Computed values

Q: What does r²SCAN+rVV10 give for Cs3Gd2Cl9 in P-3m1?
A: The energy above hull is 17 meV/atom, the cohesive energy is 4.20 eV/atom and the density is 3.81 g/cm³.